{"compound": "NiRh3(110) surface", "space_group": "Pmmm", "system": "film thickness 4.3 Å", "method": "HSEsol", "remark": "doubtful: it includes the strain energy of another functional's geometry", "specific surface energy [J m-2]": 1.72}
{"compound": "MgLa2Ga2", "system": "(100) film, about 8 Å thick (on the ordered crystal's own axes), with Al for the outermost Ga", "method": "DFT (PBEsol)", "WF [eV]": 3.03}
{"compound": "Te6As7P", "space_group": "Pm", "method": "DFT-LDA", "remark": "doubtful: it includes the strain energy of another functional's geometry", "formation enthalpy [eV atom⁻¹]": 0.04}
{"compound": "NiPd2(001) surface", "space_group": "I4/mmm", "system": "film thickness 16.3 Å", "method": "MEAM (force field)", "specific surface energy [J m-2]": 1.65}